First-principles data

## the reaction ScI3* + AlI2* → AlI3* + ScI2* on Al/Sc-terminated Al3Sc(111)
harmonic transition-state theory on RPBE//rev-vdW-DF2 results
remark: the barrier may be too low, as DFT didn't follow the whole path
log10 of the backward rate constant in s⁻¹ (300 °C, per site at unit coverages): 13.0

## reaction Ir(C2H5)Cl2* + H* → IrCl2* + C2H6* on the Ir(111) surface
harmonic transition-state theory on r²SCAN+rVV10//rev-vdW-DF2 results
remark: the same calculation in rev-vdW-DF2 missed its lab check on barriers; a bond is so stretched that an adsorbate may be little more than its pieces
log10 of the backward rate constant in s⁻¹ (300 °C, per site at unit coverages): 5.9

## loss of one F atom from adsorbed AlFI3 to the Al/Rh-terminated RhAl(110) surface, leaving AlI3* and F*
harmonic transition-state theory on r²SCAN+rVV10//rev-vdW-DF2 results
remark: the same calculation in rev-vdW-DF2 missed its lab check on barriers; only an estimate, as no saddle converged; further bonds break past the saddle
log10 of the backward rate constant in s⁻¹ (300 °C, per site at unit coverages): 11.2

## surface reaction SiHI2(a) → SiHI(a) + I(a) on the Si termination of hexagonal MoSi2(10-11)
harmonic transition-state theory on rev-vdW-DF2 results
remark: this method missed its lab check on barriers; the surface itself rearranges
log10 of the backward rate constant in s⁻¹ (300 °C, per site at unit coverages): 5.5

## dissociation of adsorbed SiHI3 into SiI3* and H* on Si-terminated NbSi2(10-12)
harmonic transition-state theory on r²SCAN+rVV10//rev-vdW-DF2 results
remark: the same calculation in rev-vdW-DF2 missed its lab check on barriers; the path may rise further; only an estimate, as no saddle converged
log10 of the backward rate constant in s⁻¹ (300 °C, per site at unit coverages): 6.6
log10 of the reaction probability per collision from the gas (300 °C): 0.0

## SiH3OC(CH3)(CHC(CH3)(O))(a) → SiH2OC(CH3)(CHC(CH3)(O))(a) + H(a) on CoSi2 (111) with Si termination
harmonic transition-state theory on RPBE//rev-vdW-DF2 results
remark: the saddle is mainly another motion than the bond's breaking
log10 of the backward rate constant in s⁻¹ (300 °C, per site at unit coverages): 2.0
log10 of the reaction probability per collision from the gas (300 °C): -13.9

## the reaction Cu(hfac)(vtms)* → Cu(vtms)* + hfac* on Cu(111), hfac: hexafluoroacetylacetonate, vtms: vinyltrimethylsilane, SiC5H12
harmonic transition-state theory on r²SCAN+rVV10//rev-vdW-DF2 results
remark: the same calculation in rev-vdW-DF2 missed its lab check on barriers; a lower minimum than the products' lies just after the saddle
log10 of the backward rate constant in s⁻¹ (300 °C, per site at unit coverages): 12.8

## Co(CH2CCH2)(CO)3* dissociation into Co(CO)3* and CH2CCH2* on Co(0001)
harmonic transition-state theory on r²SCAN+rVV10//rev-vdW-DF2 results
remark: the same calculation in rev-vdW-DF2 missed its lab check on barriers; a ligand is bound by another atom than usual; the program warned about an electronic state; its magnetic state may differ from rev-vdW-DF2's
log10 of the backward rate constant in s⁻¹ (300 °C, per site at unit coverages): 7.5

## reaction Ti(CH3)Cl3* + Si* → Ti(CH3)Cl2* + SiCl* on Si-terminated C54-TiSi2(111)
harmonic transition-state theory on RPBE//rev-vdW-DF2 results
remark: a pose that displaces a surface atom is lower; the barrier may be too low, as DFT didn't follow the whole path
log10 of the backward rate constant in s⁻¹ (300 °C, per site at unit coverages): 10.4

## reaction HCl* → Cl* + H* on N-terminated ε-TaN(10-11)
harmonic transition-state theory on optB88-vdW//rev-vdW-DF2 results
remark: the same calculation in rev-vdW-DF2 missed its lab check on barriers; no saddle, as the path falls straight to the products; a reactant or product has no intact minimum
log10 of the backward rate constant in s⁻¹ (300 °C, per site at unit coverages): -9.5

## ALD surface step NH3* + I* → NH2* + HI* on the Al-terminated γ-TiAl(110) slab
harmonic transition-state theory on r²SCAN+rVV10//rev-vdW-DF2 results
remark: the same calculation in rev-vdW-DF2 missed its lab check on barriers; only an estimate, as no saddle converged; the slab's lower magnetic state isn't used
log10 of the backward rate constant in s⁻¹ (300 °C, per site at unit coverages): 7.9

## reaction RhF6* + Al* → RhF5* + AlF* on the Rh(111) surface
harmonic transition-state theory on optB88-vdW//rev-vdW-DF2 results
remark: the same calculation in rev-vdW-DF2 missed its lab check on barriers; the barrier may be too low, as DFT didn't follow the whole path
log10 of the backward rate constant in s⁻¹ (300 °C, per site at unit coverages): -17.5

## reaction WCl6* + Al* → WCl5* + AlCl* on the W(110) surface
harmonic transition-state theory on rev-vdW-DF2 results
remark: this method missed its lab check on barriers; the saddle is mainly another motion than the bond's breaking; further bonds break past the saddle
log10 of the backward rate constant in s⁻¹ (300 °C, per site at unit coverages): -20.7

## RuO(C6H6)* dissociation into RuO* and C6H6* on Ru(10-15)
harmonic transition-state theory on optB88-vdW//rev-vdW-DF2 results
remark: the same calculation in rev-vdW-DF2 missed its lab check on barriers
log10 of the backward rate constant in s⁻¹ (300 °C, per site at unit coverages): 7.6

## SiH3CH2CHCH2 dissociation into CH2CHCH2 and SiH3 on the Si-terminated (011) surface of IrSi (lattice axes b < a < c)
harmonic transition-state theory on optB88-vdW//rev-vdW-DF2 results
remark: the same calculation in rev-vdW-DF2 missed its lab check on barriers; it probably has a faster way to split
log10 of the backward rate constant in s⁻¹ (300 °C, per site at unit coverages): -8.8
log10 of the reaction probability per collision from the gas (300 °C): -7.6

## cyclo[C(CH2CH3)(SiCl2)CHCHCHCH]* → cyclo[C(CH2CH3)(SiCl)CHCHCHCH]* + Cl* on Ni/Si-terminated NiSi(111)
harmonic transition-state theory on optB88-vdW//rev-vdW-DF2 results
remark: the same calculation in rev-vdW-DF2 missed its lab check on barriers; the surface itself rearranges; the saddle has no imaginary mode on a rigid slab; the barrier may be too low, as DFT didn't follow the whole path
log10 of the backward rate constant in s⁻¹ (300 °C, per site at unit coverages): 6.5

## the reaction TaCl4* → TaCl3* + Cl* on Al-terminated Al3Ta(110)
harmonic transition-state theory on r²SCAN+rVV10//rev-vdW-DF2 results
remark: the same calculation in rev-vdW-DF2 missed its lab check on barriers
log10 of the backward rate constant in s⁻¹ (300 °C, per site at unit coverages): 8.7

## reaction AlH(CH3)2* → AlH(CH3)* + CH3* on Al/Ni-terminated NiAl(110) precovered with 8.5 CO per nm², 0.94 nm² cell
harmonic transition-state theory on r²SCAN+rVV10//rev-vdW-DF2 results
remark: the same calculation in rev-vdW-DF2 missed its lab check on clean surfaces' barriers; the layer rearranges into a higher form than its reference, and a lower one may exist
log10 of the backward rate constant in s⁻¹ (300 °C, per site at unit coverages): 11.0

## dissociation of adsorbed CH3CCH into CH2CCH* and H* on Si-terminated TaSi2(10-12)
harmonic transition-state theory on RPBE//rev-vdW-DF2 results
remark: the surface itself rearranges
log10 of the backward rate constant in s⁻¹ (300 °C, per site at unit coverages): 8.9

## surface reaction Mo(NH)I3(ads) → MoI3(ads) + NH(ads) on Mo/N-terminated β-Mo2N(001)
harmonic transition-state theory on rev-vdW-DF2 results
remark: this method missed its lab check on barriers; only an estimate, as no saddle converged
log10 of the backward rate constant in s⁻¹ (300 °C, per site at unit coverages): 7.8

## reaction of adsorbed Si3H8 with adsorbed Br to form adsorbed SiH3SiH2SiH2 and adsorbed HBr on the Si-terminated (110) facet of Mo3Si
harmonic transition-state theory on optB88-vdW//rev-vdW-DF2 results
remark: the same calculation in rev-vdW-DF2 missed its lab check on barriers; an adsorbate has partly split
log10 of the backward rate constant in s⁻¹ (300 °C, per site at unit coverages): 10.8

## the reaction Ti(NH2)(HI)I2* → Ti(NH2)I2* + HI* on N/Ti-terminated TiN(100)
harmonic transition-state theory on rev-vdW-DF2 results
remark: this method missed its lab check on barriers; the path may not begin at the reactant's pose
log10 of the backward rate constant in s⁻¹ (300 °C, per site at unit coverages): 11.8

## dissociation of adsorbed CH3N(CH3)CH2CH(CH2)O into CH3N(CH3)CH2CHCH2* and O* on Al-terminated θ-CuAl2(001)
harmonic transition-state theory on RPBE//rev-vdW-DF2 results
log10 of the backward rate constant in s⁻¹ (300 °C, per site at unit coverages): -1.0

## loss of one I atom from adsorbed SiHI2 to the Co/Si-terminated CoSi(100) surface, leaving SiHI* and I*
harmonic transition-state theory on RPBE//rev-vdW-DF2 results
remark: a bond is so stretched that an adsorbate may be little more than its pieces
log10 of the backward rate constant in s⁻¹ (300 °C, per site at unit coverages): 10.5

## the reaction CHCHC* → CHC* + CH* on Si-terminated tetragonal WSi2(112)
harmonic transition-state theory on r²SCAN+rVV10//rev-vdW-DF2 results
remark: the same calculation in rev-vdW-DF2 missed its lab check on barriers; the surface itself rearranges; a much lower path may exist
log10 of the backward rate constant in s⁻¹ (300 °C, per site at unit coverages): -7.9

## reaction AlH2(iPr-amd)* → AlH(iPr-amd)* + H* on Al/Co-terminated CoAl(110), iPr-amd: N,N'-diisopropylacetamidinate
harmonic transition-state theory on optB88-vdW//rev-vdW-DF2 results
remark: the same calculation in rev-vdW-DF2 missed its lab check on barriers
log10 of the backward rate constant in s⁻¹ (300 °C, per site at unit coverages): 12.5
log10 of the reaction probability per collision from the gas (300 °C): 0.0

## reaction SiH3SiH2SiH2* → SiH2SiH2* + SiH3* on Ni-terminated δ-Ni2Si(100) (axes b < a < c)
harmonic transition-state theory on optB88-vdW//rev-vdW-DF2 results
remark: the same calculation in rev-vdW-DF2 missed its lab check on barriers; an earlier saddle may be higher
log10 of the backward rate constant in s⁻¹ (300 °C, per site at unit coverages): 6.2

## the reaction Ni(CH2CHCH2)(Cp)* + O* → Ni(cyclo[CCHCHCHCH])(CH2CHCH2)* + OH* on Ni(111)
harmonic transition-state theory on optB88-vdW//rev-vdW-DF2 results
remark: the same calculation in rev-vdW-DF2 missed its lab check on barriers
log10 of the backward rate constant in s⁻¹ (300 °C, per site at unit coverages): -8.0

## reaction CCHC* → CHC* + C* on Si-terminated HfSi(210) (axes b < c < a)
harmonic transition-state theory on rev-vdW-DF2 results
remark: this method missed its lab check on barriers; the surface itself rearranges
log10 of the backward rate constant in s⁻¹ (300 °C, per site at unit coverages): 4.8

## surface step Si3H8(ads) → SiH3SiH2(ads) + SiH3(ads) on CsCl-structured RuSi(110) with mixed Ru/Si termination
harmonic transition-state theory on RPBE//rev-vdW-DF2 results
remark: a bond is so stretched that an adsorbate may be little more than its pieces; the barrier may be too low, as DFT didn't follow the whole path; it probably has a faster way to split
log10 of the backward rate constant in s⁻¹ (300 °C, per site at unit coverages): 2.8

## PF_ads → F_ads + P_ads on IrAl(110), Al/Ir-terminated
harmonic transition-state theory on rev-vdW-DF2 results
remark: this method missed its lab check on barriers; the saddle has no imaginary mode on a rigid slab; the saddle is mainly another motion than the bond's breaking
log10 of the backward rate constant in s⁻¹ (300 °C, per site at unit coverages): 11.1

## on Mo(110), the step SiH3OC(CH3)(CHC(CH3)(O))(a) → acac(a) + SiH3(a), acac: acetylacetonate
harmonic transition-state theory on RPBE//rev-vdW-DF2 results
remark: it probably has a faster way to split
log10 of the backward rate constant in s⁻¹ (300 °C, per site at unit coverages): 3.8
log10 of the reaction probability per collision from the gas (300 °C): 0.0